Computed values

Formula & System & Theory & Remark & Result \\
\hline
bismuth in place of an zirconium atom in amorphous Ni50Zr50 & averaged over sites & PBEsol on r²SCAN geometries & the same calculation in r2SCAN missed its lab check; a learned potential made the glass; only 2 sites gave a value; sites were chosen for an easy hop of the host's atom & ΔE_a vs Zr self-diffusion, vacancy hop (barrier difference − binding) -0.09 eV \\
ruthenium (0001) bearing a complete H adlayer in the fcc positions & C atom (in C16H41HfN4, which has no bond to the surface; bonded to 2 H, N and C; C-N 1.46 Å, C-C 1.53 Å; one of 5 alike) of reacted Hf(NEt2)4 (turned into C16H41HfN4 (with H from the slab, with no bond to the surface)), at a coverage of 0.63/nm² & r²SCAN ΔSCF on r²SCAN+rVV10 geometries & not checked against measurements; other products may be lower & initial-state part of the C 1s shift (relative to C bonded to 2 H, N and C in gaseous Hf(NEt2)4, a mean over 8 such atoms, after adding the adsorbate-free surface's work function) 1.81 eV \\